Simulation summary

- SnPbSi8Ge8C2 (P1): r2SCAN atomic volume 20.1 A^3/atom
- tetragonal Bi₂RhCa (P4/nmm, No. 129): PBEsol atomic volume 24.6 A^3/atom
- hexagonal SrKSb (P6₃/mmc, No. 194): r2SCAN atomic volume 35.3 A^3/atom
- hexagonal PbPdYb (P-62m, No. 189): r2SCAN atomic volume 22.7 A^3/atom
- orthorhombic Pb₂TeS (Pmmm, No. 47): r2SCAN+rVV10 atomic volume 30.2 A^3/atom
- monoclinic Mg₄Hg₃CdS₂Se₆ (Cm, No. 8): PET-OMAD-S (machine-learned potential) atomic volume 26.5 A^3/atom
- Au2CuSn4 (C2/m): r2SCAN atomic volume 22.7 A^3/atom
- orthorhombic Zn₂Cd₃Se₂Te₃ (Imm2, No. 44): HSE06 atomic volume 30.1 A^3/atom